DFT results

[HSE06+D3] HfI2 (P63/mmc, no. 194): calculated VBM–CBM gap = 0.89 eV